Computed values

amorphous SiO2 with 4.1 OH per 100 Å² of surface, reaction O-H* + HfCp(NMe2)3 → O-Hf(NMe2)3* + CpH (HfCp(NMe2)3 = (cyclopentadienyl)tris(dimethylamido)hafnium), A = 1.45 nm², P = 10 Pa by transition-state theory on ωB97M-V//r2SCAN+rVV10 (remark: r2SCAN+rVV10 missed its lab check on sticking probabilities; a lower path may exist; includes a surface proton's move; one patch of a glass that a learned potential made; the slab has a lower form; with estimated vibrations) -> log10 of the net rate per site in s⁻¹, ignoring competing reactions (150 °C) -7.3, log10 of the net rate per site in s⁻¹, ignoring competing reactions (250 °C) -6.8, log10 of the net rate per site in s⁻¹, ignoring competing reactions (350 °C) -6.5, log10 of the net rate per site in s⁻¹, ignoring competing reactions (450 °C) -6.3
a-Si3N4 surface bearing 4.3 NH2 groups and 4.3 NH groups per nm², reaction [C4H10O3Si]H* + HfCp(NMe2)3 → [C4H10O3Si]Hf(C5H5)(NMe2)2* + HNMe2 (HfCp(NMe2)3 = (cyclopentadienyl)tris(dimethylamido)hafnium) at a full inhibitor layer of butyltrihydroxysilane (bound by Si(nBu)(OH)3 + NH2* → SiC4H11O3* + NH3; 3.4 per nm²), A = 1.16 nm², P = 10 Pa by transition-state theory on optB88-vdW//r2SCAN+rVV10 (remark: not checked against measurements; an unconfirmed saddle; its edge-sharing tetrahedra may be unusually reactive; one patch of a glass that a learned potential made; the separated products may be too high; the slab has a lower form; with estimated vibrations) -> log10 of the net rate per site in s⁻¹, ignoring competing reactions (150 °C) -4.2, log10 of the net rate per site in s⁻¹, ignoring competing reactions (250 °C) -4.6, log10 of the net rate per site in s⁻¹, ignoring competing reactions (350 °C) -4.8
amorphous HfO2 with 6.7 OH per 100 Å² of surface, reaction [C4H4N]* + HfCl4 → Cl* + [C4H4N]HfCl3 at a full inhibitor layer of pyrrole (bound by pyrrole + OH* → C4H4N* + H2O; 3.3 per nm²), less one molecule per cell,, A = 1.19 nm², P = 10 Pa by transition-state theory on HSE06-D3(BJ)//r2SCAN+rVV10 (remark: not checked against measurements; from a constrained structure, not a true saddle; in the adsorbed product the ligand only bridges to the surface; one patch of a glass that a learned potential made; the products lie above the transition state; the separated products may be too high; with estimated vibrations) -> log10 of the net rate per site in s⁻¹, ignoring competing reactions (150 °C) -9.2, log10 of the net rate per site in s⁻¹, ignoring competing reactions (250 °C) -3.9, log10 of the net rate per site in s⁻¹, ignoring competing reactions (350 °C) -0.3
bare ruthenium(0001), reaction Ru(EtCp)2 → C14H17Ru* + H* (by C-H scission; Ru(EtCp)2 = bis(ethylcyclopentadienyl)ruthenium) at a full inhibitor layer of chlorotrimethylsilane (bound by SiMe3Cl → SiC3H8Cl* + ½ H2; 1.9 per nm²), less one molecule per cell,, A = 1.57 nm², P = 10 Pa by transition-state theory on optB88-vdW//r2SCAN+rVV10 (remark: not checked against measurements; an unconfirmed saddle; assumes that the H is carried off; the inhibitors move aside, over an unknown barrier; the reference layer relaxed to a lower form; with estimated vibrations) -> log10 of the net rate per site in s⁻¹, ignoring competing reactions (150 °C) 4.2, log10 of the net rate per site in s⁻¹, ignoring competing reactions (250 °C) 4.1, log10 of the net rate per site in s⁻¹, ignoring competing reactions (350 °C) 4.1
bare tungsten(110), reaction Hf(NEtMe)4 → C12H31HfN4* + H* (by C-H scission; Hf(NEtMe)4 = tetrakis(ethylmethylamido)hafnium) at a full inhibitor layer of pyridine (bound by pyridine → C5H4N* + ½ H2; 4.7 per nm²), less one molecule per cell,, A = 1.48 nm², P = 10 Pa by transition-state theory on optB88-vdW//r2SCAN+rVV10 (remark: not checked against measurements; assumes that the H is carried off; the inhibitors move aside, over an unknown barrier; with estimated vibrations) -> log10 of the net rate per site in s⁻¹, ignoring competing reactions (150 °C) -12.0, log10 of the net rate per site in s⁻¹, ignoring competing reactions (250 °C) -11.1, log10 of the net rate per site in s⁻¹, ignoring competing reactions (350 °C) -10.4
amorphous Al2O3 with 7.2 OH per 100 Å² of surface, reaction [C6H5N]H* + HfCl4 → [C6H5N]HfCl3* + HCl at a full inhibitor layer of aniline (bound by aniline + OH* → C6H6N* + H2O; 4.5 per nm²), less one molecule per cell,, A = 1.11 nm², P = 10 Pa by transition-state theory on rev-vdW-DF2//r2SCAN+rVV10 (remark: not checked against measurements; one patch of a glass that a learned potential made; the slab has a lower form; with estimated vibrations) -> log10 of the net rate per site in s⁻¹, ignoring competing reactions (150 °C) -7.1, log10 of the net rate per site in s⁻¹, ignoring competing reactions (250 °C) -5.7, log10 of the net rate per site in s⁻¹, ignoring competing reactions (350 °C) -4.8